Relaxed structures from a DFT study of the aqueous cleavage of the Si-O bond of SiF3-OSi(OH)2F (a cluster model of SiO2) by water (helped by H3PO4); 3 further explicit waters

They can include metastable forms and fragments. Learned potentials proposed many of the starting structures.

An intermediate (4 F, 13 H, 11 O, 1 P and 2 Si atoms, singlet), relaxed in B3LYP-D4 in a continuum of water:
31
pbc="F F F"
O 0.491 1.899 -2.216
Si -1.006 1.404 -1.838
O -1.169 -0.197 -2.048
F -2.039 2.13 -2.836
O -1.403 1.905 -0.359
Si -1.132 1.562 1.229
F -2.452 2.452 1.728
F -0.16 2.511 2.138
F -1.793 0.207 1.862
O 1.025 -1.811 -2.002
O 2.246 0.065 2.344
P 1.345 -0.435 1.195
O 2.265 -0.721 -0.028
O 0.705 -1.737 1.718
O 0.315 0.605 0.771
O 2.642 2.564 2.485
O -0.355 -3.199 -0.003
O -2.587 -1.62 -0.29
H 0.863 1.717 -3.092
H -1.768 -0.719 -1.443
H 1.48 -1.977 -2.842
H 0.258 -1.219 -2.196
H 2.454 1.08 2.381
H 1.82 -1.134 -0.853
H 0.245 -2.376 1.002
H 1.737 2.885 2.312
H 3.182 2.911 1.755
H -1.239 -2.782 -0.138
H 0.151 -2.953 -0.808
H -2.617 -1.136 0.555
H -3.501 -1.881 -0.481
